Calculated properties

## 4H-SiC, vanadium replacing silicon next to magnesium replacing silicon, 4H polytype, charge 0, spin 1/2, on the hexagonal site of Si and the quasi-cubic site of Si, about C1 symmetry
r2SCAN on HSE06 geometries results
net spin on all the C atoms: 0.93 electrons
net spin on all the Mg atoms: 0.05 electrons
net spin on all the Si atoms: 0.02 electrons
net spin on all the V atoms: 0.00 electrons

## monoclinic ZrO2 (space group P21/c), C on O's site next to Ca on Zr's site, charge -1, spin 1/2, on the O site with 3 Zr at a mean 2.09 Å, about C1 symmetry
r2SCAN on HSE06 geometries results
net spin on all the C atoms: 0.69 electrons
net spin on all the Ca atoms: 0.00 electrons
net spin on all the O atoms: 0.22 electrons
net spin on all the Zr atoms: 0.09 electrons

## cubic diamond (C), tin-vacancy complex (V_C–Sn_C), charge 0, spin 1, about D3d symmetry
r2SCAN on HSE06 geometries results
net spin on all the C atoms: 2.00 electrons
net spin on all the Sn atoms: 0.00 electrons